{"formula": "H-transfer step from adsorbed CH2C(O)CHC(CH2)O to the Ir(100) surface, CH2C(O)CHC(CH2)O* → CH2C(O)CHC(CH)O* + H*", "xc": "harmonic transition-state theory on rev-vdW-DF2", "remark": "this method missed its lab check on barriers", "decadic logarithm of the forward rate coefficient in s⁻¹ at 200 °C": 7.9, "decadic logarithm of the forward rate coefficient in s⁻¹ at 300 °C": 8.8, "decadic logarithm of the forward rate coefficient in s⁻¹ at 400 °C": 9.5, "log10 of the backward rate constant in site⁻¹ s⁻¹ at 300 °C and unit coverages": 6.9}
{"formula": "reaction Rh(Me-amd)(CO)2* → Rh(CO)2* + Me-amd* on Rh(111) precovered with 5.7 NH per nm²", "case": "1.57 nm² cell, Me-amd: N,N'-dimethylacetamidinate", "xc": "harmonic transition-state theory on RPBE//rev-vdW-DF2", "remark": "the barrier may be too high, as the path starts above the reactants' lowest state; may be too fast, as any rise to the separated fragments isn't counted", "decadic logarithm of the forward rate coefficient in s⁻¹ at 200 °C": 0.8, "decadic logarithm of the forward rate coefficient in s⁻¹ at 300 °C": 2.7, "decadic logarithm of the forward rate coefficient in s⁻¹ at 400 °C": 4.1, "log10 of the probability of reaction per impinging gas molecule at 300 °C, provided the layer does not block it": -14.9}